r²SCAN gives an O atom (bonded to 2 In and 3 Zn; to 1 In and 3 Zn without the defect; 1.83 Å from the defect) at interstitial H (charge -1; as a hydroxyl; nearest metals Zn at 2.2 Å, Zn at 2.3 Å, In at 2.5 Å, In at 2.6 Å and In at 2.7 Å) in amorphous InGaZnO4 (cooled at 270 K/ps) (remark: such values missed their lab check; a learned potential made the glass; metals trap two of the electrons, and in HSE06 such forms are almost never as stable as charge +1; includes a lasting rearrangement of the glass) a C_Q(¹⁷O) of -2.54 MHz and an EFG tensor asymmetry of 0.39.